Calculations on the (110) facet of CuGe2N3 (Cmc21) with PET-MAD, on structures that it relaxed and DFT didn't (remark: on (110), nearest to Ge and N) yield an energy barrier for NH3(ads) dissociation from a machine learning force field (MLFF), with structures optimised by the same model of 0.21 eV, an energy of the NH3 dissociation transition state, optimised and evaluated with a machine-learned interatomic potential of -1.41 eV and a dissociative adsorption energy of NH3 with fragments on neighboring sites, relaxed and evaluated with a machine-learned potential of -2.04 eV.

Calculations on the (110) facet of barium zinc oxide Ba4ZnO (P4/nmm) with PET-MAD, on structures that it relaxed and DFT didn't (remark: on (110), N next to Ba, H to Ba and O) yield an energy barrier for NH3(ads) dissociation from a machine learning force field (MLFF), with structures optimised by the same model of 0.51 eV and an energy of the NH3 dissociation transition state, optimised and evaluated with a machine-learned interatomic potential of -0.04 eV.

With PET-MAD, on structures that it relaxed and DFT didn't, we obtain for the (100) facet of intermetallic ScSn3 (Cmcm) (remark: on the ScSn2 side of (100), next to Sc) an energy barrier for NH3(ads) dissociation from a machine learning force field (MLFF), with structures optimised by the same model of 0.74 eV, an energy of the NH3 dissociation transition state, optimised and evaluated with a machine-learned interatomic potential of -0.58 eV and a dissociative adsorption energy of NH3 with fragments on neighboring sites, relaxed and evaluated with a machine-learned potential of -3.10 eV.